Computed values

V2MoCo [Fm-3m, No. 225] by PBEsol+DMFT => long-time d-shell moment in the paramagnet (maximum over sites) 0.455 Bohr magnetons, largest instantaneous d-shell magnetic moment 1.853 Bohr magnetons
Heusler MnFe2Si, Bi_Si, 1 out of 8 by PBEsol+DMFT => long-time d-shell moment in the paramagnet (maximum over sites) 2.860 Bohr magnetons, largest instantaneous d-shell magnetic moment 3.161 Bohr magnetons
MnCo2Al [P4/mmm, No. 123], neutral Co_Al, 32 atoms per supercell by PBEsol+DMFT => long-time d-shell moment in the paramagnet (maximum over sites) 3.247 Bohr magnetons, largest instantaneous d-shell magnetic moment 3.469 Bohr magnetons
ScMnAlS4 [Imma, No. 74] by PBEsol+DMFT => long-time d-shell moment in the paramagnet (maximum over sites) 4.754 Bohr magnetons, largest instantaneous d-shell magnetic moment 4.779 Bohr magnetons
WMo2VS8 [P-6m2], neutral O interstitial, 36-atom cell by PBEsol+DMFT => long-time d-shell moment in the paramagnet (maximum over sites) 0.496 Bohr magnetons, largest instantaneous d-shell magnetic moment 1.822 Bohr magnetons
Mg2Rh [I4/mmm, No. 139], (110) facet, 4.5 Å thin film by PBEsol+DMFT => long-time d-shell moment in the paramagnet (maximum over sites) 0.068 Bohr magnetons, largest instantaneous d-shell magnetic moment 0.916 Bohr magnetons, quasiparticle mass enhancement factor m*/mb 1.082
MoIr3 [P63/mmc], Zr substituting for Ir, 16.7% Zr by PBEsol+DMFT => long-time d-shell moment in the paramagnet (maximum over sites) 0.193 Bohr magnetons, largest instantaneous d-shell magnetic moment 1.789 Bohr magnetons
Chevrel-phase SrMo6Se8, Te_Se (3-fold site), 1 out of 16 by PBEsol+DMFT => long-time d-shell moment in the paramagnet (maximum over sites) 0.137 Bohr magnetons, largest instantaneous d-shell magnetic moment 1.725 Bohr magnetons